Computed values

| Formula | Space group | Method | Average Bader charge of Ag [e] | Average Bader charge of Zn [e] |
|---|---|---|---|---|
| Ag₂Zn₃ | #139 | r2SCAN | -0.26 | 0.17 |